First-principles data

| Crystal | Space group | System | Method | Remark | Result | expt. |
|---|---|---|---|---|---|---|
| cubic ScAl$_{3}$ (111)/hexagonal Si$_{3}$N$_{4}$ (10$\bar{1}$0) stack | - | - | r2SCAN+rVV10 with HSE06 band edges | this method failed a lab check: a barrier's change between two metals on one substrate | E$_{c}$ − E$_{F}$ at the interface 3.12 eV; E$_{F}$ − E$_{v}$ at the interface 2.67 eV | - |
| orthorhombic Co$_{2}$Si (001)/chalcopyrite AgAlTe$_{2}$ (110) stack | - | - | r2SCAN+rVV10 with HSE06 band edges | this method failed a lab check: a barrier's change between two metals on one substrate | E$_{c}$ − E$_{F}$ at the interface 0.992 eV; E$_{F}$ − E$_{v}$ at the interface 0.970 eV | - |
| Cd on a Si (001) substrate | - | - | r2SCAN with HSE06 band edges | - | E$_{c}$ − E$_{F}$ at the interface 0.602 eV; E$_{F}$ − E$_{v}$ at the interface 0.517 eV | Cd on Si: Schottky barrier for electrons = 0.78 eV (n-type Si, electrochemically deposited polycrystalline metal, I-V) |
| hexagonal ZnO (0001)B/cubic GaN (111)A heterointerface | - | - | r2SCAN+rVV10 with HSE06 band edges | - | VBO (ZnO − GaN) -0.287 eV; CBO (ZnO − GaN) -0.769 eV | the interface of GaN with ZnO: valence band offset = 0.8 eV (GaN's edge is the higher), conduction band offset = 0.8 eV (GaN's edge is the higher, film, ZnO grown by plasma-enhanced MBE, XPS/UPS) |
| β-(Al$_{0.125}$Ga$_{0.875}$)$_{2}$O$_{3}$/β-Al$_{0.75}$In$_{0.25}$GaO$_{3}$ interface, (001) orientation, at the in-plane lattice constant of β-Al$_{0.75}$In$_{0.25}$GaO$_{3}$ | - | - | a dielectric-dependent hybrid with spin–orbit coupling | - | CBO (β-Al0.75In0.25GaO3 − β-(Al0.125Ga0.875)2O3) 0.255 eV; calculated band gap of β-(Al0.125Ga0.875)2O3 5.23 eV; calculated band gap of β-Al$_{0.75}$In$_{0.25}$GaO$_{3}$ 5.50 eV | - |
| cubic BeSe (110) with a cubic Ar (110) overlayer | - | - | r2SCAN+rVV10 | - | separation work 0.115 J/m²; shortest interfacial contact distance 3.50 Å; interface dipole barrier -0.213 eV | - |
| cubic SrTiO$_{3}$ (100) with a B1 NaI (100) overlayer | - | - | r2SCAN+rVV10 | - | separation work 0.407 J/m²; shortest interfacial contact distance 2.50 Å; interface dipole barrier 0.743 eV | - |
| cubic Ar (100) with a CsCl-type PrCd (100) overlayer | - | - | r2SCAN+rVV10 | - | shortest interfacial contact distance 4.45 Å; interface dipole barrier 0.351 eV | - |
| monoclinic HfO$_{2}$ (10$\bar{1}$) with a TiSi$_{2}$ (010) [Cmcm] overlayer, fit 2 | - | - | r2SCAN+rVV10 | this method failed a lab check: work of separation | separation work 2.21 J/m² | - |
| cubic SrSe (100) with an orthorhombic AlInN$_{2}$ (010) [wurtzite (10-10)] overlayer | - | - | r2SCAN+rVV10 | - | separation work 0.828 J/m²; shortest interfacial contact distance 2.60 Å; interface dipole barrier 1.23 eV | - |
| cubic CeO$_{2}$ (110)/tetragonal CuAlSe$_{2}$ (110) heterointerface | - | - | r2SCAN+rVV10 with HSE06 band edges | - | VBO (CeO$_{2}$ − CuAlSe$_{2}$) -2.05 eV; CBO (CeO$_{2}$ − CuAlSe$_{2}$) -0.877 eV | - |
| trigonal MgBr$_{2}$ (0001) with a trigonal SnSe$_{2}$ (0001) overlayer, fit 2 | - | - | r2SCAN+rVV10 | - | separation work 0.187 J/m²; shortest interfacial contact distance 3.60 Å; interface dipole barrier 0.0678 eV | - |
| B2 CoAl | - | - | r²SCAN | - | calculated VBM–CBM gap 0.00 eV | band gap = 0 eV (metallic, no gap) |
| hexagonal MnAs (10$\bar{1}$0)/rock-salt MgO (100) stack | - | - | r2SCAN+rVV10 with HSE06 band edges | this method failed a lab check: a barrier's change between two metals on one substrate | E$_{c}$ − E$_{F}$ at the interface 4.85 eV; E$_{F}$ − E$_{v}$ at the interface 1.84 eV | - |
| Cr3N2 | R-3c | - | r2SCAN+rVV10 | - | B$_{0}$ 180 GPa | - |
| cubic Rb$_{2}$S (111) with a tetragonal Ti$_{5}$Si$_{4}$ (001) overlayer | - | - | r2SCAN+rVV10 | - | shortest interfacial contact distance 2.45 Å; interface dipole barrier 2.84 eV | - |
| Hf$_{7}$ZrO$_{16}$ | P$\bar{4}$2m | - | r²SCAN | - | B$_{0}$ 194 GPa | - |
| cubic LiI (100) with a cubic PbS (100) overlayer | - | - | r2SCAN+rVV10 | - | separation work 0.482 J/m²; shortest interfacial contact distance 2.58 Å; interface dipole barrier -0.713 eV | - |
| ZrGe$_{2}$N$_{4}$ | P$\bar{3}$m1 | - | r²SCAN | - | energy released on reaction with solid Cu 0.00 eV per Cu atom; weight gain in the first step of copper uptake 0.0 % | - |
| YHf$_{2}$Ga$_{9}$ | P4/mmm | - | r²SCAN | - | shear elastic modulus 39 GPa; elastic modulus (E) 103 GPa | - |
| ZnIn$_{2}$SnN$_{4}$ | Pmn2$_{1}$ | - | r²SCAN | - | E$_{form}$ -0.09 eV atom⁻¹ | - |
| hexagonal AlN (0001)B with a cubic GaN (111)A overlayer | - | - | r2SCAN+rVV10 | - | separation work 6.64 J/m²; shortest interfacial contact distance 1.89 Å; interface dipole barrier 0.825 eV | - |
| Fm-3m TiN(100) on P42/mnm SnO2(110) | - | - | r2SCAN+rVV10 | - | shortest interfacial contact distance 1.95 Å; interface dipole barrier -2.77 eV | - |
| γ-AgI (100) with a tetragonal Ni$_{3}$P (110) overlayer | - | - | r2SCAN+rVV10 | - | shortest interfacial contact distance 2.58 Å; interface dipole barrier -0.212 eV | - |
| orthorhombic LaGaO$_{3}$ | Pnma | partner: Al(001), face: (0 0 1) | r2SCAN with HSE06's edges | - | electron Schottky barrier height Φ$_{Bn}$ at the interface with Al(001) from r2SCAN with HSE06 band edges 1.97 eV; r2SCAN hole SBH in contact with Al(001) using band edges from HSE06 3.45 eV | - |
| hexagonal Ho (0001) with a rhombohedral Sb (0001) overlayer | - | - | r2SCAN+rVV10 | - | separation work 1.66 J/m²; shortest interfacial contact distance 2.89 Å; ΔΦ (Sb relative to Ho) 0.886 eV | - |
| cubic RbCl (100)/olivine-type Ca$_{2}$GeO$_{4}$ (101) heterointerface | - | - | r2SCAN+rVV10 with HSE06 band edges | - | VBO (RbCl − Ca$_{2}$GeO$_{4}$) -1.01 eV; CBO (RbCl − Ca$_{2}$GeO$_{4}$) -0.175 eV | - |
| CdIn$_{2}$GeN$_{4}$ | Pmn2$_{1}$ | carriers: electrons | HSE06 | or more | smallest HSE06-calculated vertical energy difference between the electron band and the next band near the CB edge 3 eV | - |
| 4H SiC (0001)B with a hcp Lu (0001) overlayer, fit 2 | - | - | r2SCAN+rVV10 | this method failed a lab check: work of separation | separation work 5.06 J/m² | - |
| Im-3m Nb(100) on Fm-3m CaO(100) | - | - | r2SCAN+rVV10 | - | shortest interfacial contact distance 2.21 Å; interface dipole barrier 2.96 eV | - |
| cubic LiCl (100)/tetragonal HfO$_{2}$ (001) heterointerface, fit 2 | - | - | r2SCAN+rVV10 with HSE06 band edges | - | VBO (LiCl − HfO$_{2}$) 0.947 eV; CBO (LiCl − HfO$_{2}$) 2.54 eV | - |
| cubic CaO (100)/monoclinic Y$_{2}$Si$_{2}$O$_{7}$ (110) heterointerface | - | - | r2SCAN+rVV10 with HSE06 band edges | - | VBO (CaO − Y$_{2}$Si$_{2}$O$_{7}$) 1.31 eV; CBO (CaO − Y$_{2}$Si$_{2}$O$_{7}$) 0.00381 eV | - |